Calculated properties

CHCC adsorbed on Ru(10-11) | rev-vdW-DF2 | shortest bond from adsorbate C to surface Ru: 2.02 Å | longest C-C bond length within the adsorbate: 1.39 Å | C-H bond length within the adsorbate: 1.10 Å